Calculated properties

crystal & symmetry & case & method & remark & result \\
\hline
Cu2HgSiTe3S & Cm & - & PBEsol & - & Cu$_{2}$HgSiTe$_{4}$–Cu$_{2}$HgSiS$_{4}$ mixing energy (I$\bar{4}$2m endmembers as reference) 21.21 meV/atom \\
B8 MgTe & - & Sr$_\text{Mg}$, site fraction 1/24 & PBEsol & - & substitution energy -1.17 eV \\
Rh$_{2}$Pt$_{3}$ & I4/mmm & - & MS-PBEl & - & DOS within ~0.4 eV of E$_{F}$ 1.513 states/eV per atom \\
TiRh4Zn2Ge & P4/mmm & Si substituting for Ge, 1 in 4 & MACE-MPA-0 (machine-learned potential) & - & substitution energy -0.67 eV \\
Ba$_{3}$Sc$_{2}$Bi$_{4}$ & C2/m & - & HSE06 & - & volume per atom 39.5 Å^3/atom \\
YSc4 & I4/m & (110) surface, 15.5 Å film & r2SCAN & - & DOS within ~0.2 eV of E$_{F}$ 1.832 states/eV per atom \\
CaAg2SiSe4 & I222 & (100) surface, 7.0 Å film & MS-PBEl & - & electron affinity 4.06 eV \\
LaFeO$_{3}$ & R$\bar{3}$c & - & HSE06 & doubtful & calculated energy band gap 1.12 eV \\
Mg$_{2}$CdY$_{3}$PtCu$_{2}$ & Amm2 & - & PBEsol & - & DOS within ~0.4 eV of E$_{F}$ 0.849 states/eV per atom; Mg$_{3}$Y$_{3}$PtCu$_{2}$–Cd$_{3}$Y$_{3}$PtCu$_{2}$ mixing energy (P$\bar{6}$2m endmembers as reference) -7.562 meV/atom \\
ZrNbSi (0 1 0) surface & Pnma & 7.2 Å thick & MS-PBEl & doubtful: it includes the strain energy of another functional's geometry & γ$_{surf}$ 2.39 J/m^2 \\
Hf2WTiO8 & C2 & - & r2SCAN & doubtful: the cell's symmetry or starting geometry may have kept it from a lower structure & DOS within ~0.4 eV of E$_{F}$ 0.291 states/eV per atom; spin polarization P close to the Fermi level 83.77 %; largest on-site spin moment 0.882 μB \\
Ag$_{2}$SnSiTe$_{4}$ & Fmm2 & neutral Ag$_\text{i}$, 32-atom supercell & PBEsol & - & DOS within ~0.4 eV of E$_{F}$ 0.237 states/eV per atom \\
MgZn6Se7 & R3m & neutral Se vacancy (site 2 of 7), 42-atom cell & PBEsol & - & calculated maximum gap around the Fermi energy 1.374 eV; calculated electronic gap between occupied and empty levels 1.374 eV \\
Ga$_{4}$PAs$_{3}$ & P$\bar{4}$m2 & Si$_\text{P}$, site fraction 1/4 & LDA & doubtful: it includes the strain energy of another functional's geometry & substitution energy 1.47 eV \\
InGa5N2As4 & Pm & Sb substituting for As (site 3 of 4), 1 in 8 & BEEF-vdW & doubtful: it includes the strain energy of another functional's geometry & substitution energy 0.73 eV \\
Co$_{5}$Pd (10$\bar{1}$0) surface & P$\bar{3}$m1 & 8.8 Å thick & PBEsol & - & work function 4.72 eV \\